the mean of r2SCAN and BEEF-vdW gives chemisorbed oxygen on Cu(111) with +5% lattice strain an E_ads(O) at 1/4 ML of -1.78 eV, a differential adsorption energy of oxygen on going from 1/4 to 1/2 monolayer of -0.66 eV, a differential O adsorption energy from 1/2 to 1 ML of 0.76 eV, a work function at 1/4 ML relative to the clean surface of 1 eV and an energy to exchange the top two layers with adsorbed oxygen of 0.00 eV/atom.

r2SCAN (our DFT code, unrelaxed, k points: 2, spin orbit: False) predicts that interstitial Sb in the amorphous film of an a-Ti0.50Si0.50/Si contact (site 1, 4 Ti and 5 Si neighbors, sample 23) has a segregation energy with respect to a bulk site of 0.18 eV and an electron barrier height shift of -0.145 eV.

r2SCAN (VASP, four layers) gives chemisorbed oxygen on Ir/Os(0001) capped with one monolayer of Os an E_ads(O) at 1/4 ML of -2.74 eV and a work function at 1/4 ML relative to the clean surface of -0.08 eV.

LDA (CP2K, on a learned potential's structure, f shell: True) gives a Σ = 7 (123) CSL boundary in molybdenum decorated with O in interstice 1 and C in interstice 3 an area-specific resistance (ASR) of 1.514 fΩ m².

HSE06 (CP2K, on relaxed structures, arrangements: 3, test path: True) predicts that H diffusion hop via Si⁰–Si³⁺–O at the SiO2/Si(001) interface (model B, entry 54, d(Si–Si) = 2.34 Å, ∠Si–O–Si = 153°) has a migration barrier of 1.22 eV.

CCSD(T) at the basis limit gives the C(OH)2 + H3Si–SiH3 insertion reaction an insertion activation energy ΔE‡ of 66.43 kJ/mol and a reaction energy E_rxn of -134.38 kJ/mol.

r2SCAN (VASP, unrelaxed, k points: 4, spin orbit: False) predicts that the tin dopant replacing silicon at site 3 of atomic plane 4 (coordinated by 4 Si) at the interface between silicon and amorphous Mo0.33Si0.67, sample 2 has a segregation energy with respect to a bulk site of -0.08 eV and an electron barrier height shift of -0.009 eV.

r2SCAN (our DFT code, on a learned potential's structure, mesh ang: 24) gives the Si-doped W Σ3(112) GB (substitution at the open site) a segregation energy normalised per defect of -0.23 eV and a grain boundary energy of 0.56 J m-2.

the mean of r2SCAN and BEEF-vdW predicts that chemisorbed oxygen on Ir(111) with +4.5% lattice strain has an E_ads(O) at 1/4 ML of -2.06 eV, a work function at 1/4 ML relative to the clean surface of -0.03 eV, an out-of-plane O vibration frequency at 1/4 monolayer of 397 cm^-1 and an energy to exchange the top two layers with adsorbed oxygen of 0.00 eV/atom.

r2SCAN (VASP, on a learned potential's structure, cutoff ev: 450, mesh ang: 32, semicore: True) gives a (10-12) grain boundary in Ru, second form, with C in hole 3 and C for its roomy atom a segregation energy normalised per defect of -0.0800 eV and a grain boundary energy of 1.41 J m-2.

r2SCAN (CP2K, on a learned potential's structure, mesh ang: 28, transmission mesh ang: 130) gives a (10-14) grain boundary in Ru with O in hole 1 and O in hole 3 an area-specific resistance (ASR) of 0.79 fΩ m².

PET-MAD (a learned potential) predicts that Cs hopping along NH(for O)-Si⁴⁺-O in amorphous SiO2, model A (around 116: Si-O-Si 154° and 141°) has a net energy change on hopping of 1.26 eV.

PET-MAD (a learned potential) predicts that argon diffusion via Si⁰–Si³⁺–O in thick Si(001)/SiO2 interface model F (entry 7: d(Si–Si) = 2.35 Å, ∠Si–O–Si = 131°) has a formation energy (reference: atom in c-Si) of -6.19 eV.

HSE06 + SOC gives the P impurity occupying Si site 12 in the amorphous Ti0.33Si0.67 contact film on Si (sample 1, neighbouring atoms: 4 Ti and 4 Si) a segregation energy with respect to a bulk site of -0.75 eV and an electron barrier height shift of 0.055 eV.

r2SCAN (our DFT code, on VASP's structure) gives P-doped a-Ti0.50(Si,Ge)0.50/Si0.5Ge0.5 contact sample 23 (dopant on Si site 1, layer 3, neighbors: 4 Si) a segregation energy with respect to a bulk site of -0.64 eV and an electron barrier height shift of -0.640 eV.

r2SCAN (our DFT code, on a learned potential's structure, mesh ang: 46) gives a (31-40) grain boundary in Ru a grain boundary energy of 1.99 J m-2.

r2SCAN (VASP, relaxed, arrangements: 3, test path: True) predicts that Si(110)/SiO2 interface model C with one Ge atom hopping along Si(1+)-Si(2+)-O (entry #38, Si-Si distance 2.36 Å, Si-O-Si angle 139 degrees) has a migration barrier of 0.39 eV.

r2SCAN (our DFT code, free layers: 2, layers: 4) gives chemisorbed oxygen on Ru/Rh(111) capped with one monolayer of Rh an E_ads(O) at 1/4 ML of -1.90 eV and a differential adsorption energy of oxygen on going from 1/4 to 1/2 monolayer of -1.36 eV.

a tunnelling model on HSE06 + SOC predicts that S in a void of the film (site 3, with 3 Ti, 1 Ge and 3 Si as neighbours) at a contact of amorphous Ti0.50(Si,Ge)0.50 on Si0.5Ge0.5, sample 10 has a decimal logarithm of the specific contact resistivity in ohm cm² of -9.01.

r2SCAN (our DFT code, free layers: 2, k points: 12, layers: 4) gives chemisorbed oxygen on Sc(0001) an E_ads(O) at 1/4 ML of -6.84 eV.

HSE06 + SOC predicts that the boron dopant replacing silicon at site 2 of atomic plane 4 (coordinated by 4 Si) at the interface between silicon and amorphous Ti0.50Si0.50, sample 5 has a segregation energy with respect to a bulk site of -0.9 eV and an electron barrier height shift of 0.667 eV.

r2SCAN (VASP, hop ceiling: 10) gives oxygen on Rh_ML/Ir(111) exposed to 1000 L O2 at 280 K a differential O adsorption energy at the final coverage of -1.69 eV and an average adsorption energy E_ads per oxygen adatom of -1.90 eV.

r²SCAN predicts that a Σ19(116) boundary in molybdenum with sulfur occupying interstitial position 2 has a volume expansion per unit boundary area of 0.612 Å and an area-specific resistance (ASR) of 1.172 fΩ m².

r2SCAN (VASP, four layers) gives O* on the Os(0001)-supported Pd monolayer an E_ads(O) at 1/4 ML of -0.94 eV, a differential adsorption energy of oxygen on going from 1/4 to 1/2 monolayer of -0.42 eV and a differential O adsorption energy from 1/2 to 1 ML of 0.92 eV.

r2SCAN (VASP, unrelaxed, k points: 4) gives the Si0.5Ge0.5/amorphous Ti0.33(Si,Ge)0.67 interface (sample 4) with Se in place of Si at site 1 of layer 5 (neighboring atoms: 1 Ge and 3 Si) a segregation energy with respect to a bulk site of -0.32 eV and an electron barrier height shift of -0.562 eV.

HSE06 (CP2K, on relaxed structures) predicts that As hopping along Si³⁺-O-Si³⁺ at a rough Si(001)/SiO2 interface (across 21: Si-O-Si 146°) has a formation energy (reference: atom in c-Si) of 4.12 eV.

the mean of r2SCAN and BEEF-vdW gives oxygen on a monolayer of Pd on Os on Ru(0001) an E_ads(O) at 1/4 ML of -0.81 eV, a differential adsorption energy of oxygen on going from 1/4 to 1/2 monolayer of -0.13 eV, a differential O adsorption energy from 1/2 to 1 ML of 1.17 eV, a work function at 1/4 ML relative to the clean surface of 1.07 eV, an out-of-plane O vibration frequency at 1/4 monolayer of 456 cm^-1 and an energy to exchange the top two layers with adsorbed oxygen of 0.035 eV/atom.

r2SCAN (VASP, relaxed) predicts that substitutional Ga on Si site 2 (3 Co and 4 Si neighbors) in layer 1 of the a-Co0.50Si0.50/Si interface (sample 1) has a segregation energy with respect to a bulk site of -0.62 eV, an electron barrier height shift of 0.01 eV and a volume change on adding the dopant of 1.02 Å3.

RPA (VASP, free layers: 2, layers: 4) predicts that chemisorbed oxygen on Fe(110) with +2% lattice strain has an E_ads(O) at 1/4 ML of -3.14 eV and a differential adsorption energy of oxygen on going from 1/4 to 1/2 monolayer of -2.34 eV.

the mean of r2SCAN and BEEF-vdW predicts that O on Pd/Pt/Pd(111) (ε = +3%) has an E_ads(O) at 1/4 ML of -1.44 eV, an out-of-plane O vibration frequency at 1/4 monolayer of 434 cm^-1 and an energy to exchange the top two layers with adsorbed oxygen of 0.088 eV/atom.

B3LYP-D4 (Psi4) gives the decomposition of F3Si–OCF3 by loss of COF2 a reaction energy of -0.229 eV.

r²SCAN gives a Σ3(112) grain boundary in Mo with O in hole 1 a segregation energy normalised per defect of -1.82 eV, a grain boundary energy of -1.72 J m-2 and a volume expansion per unit boundary area of 0.594 Å.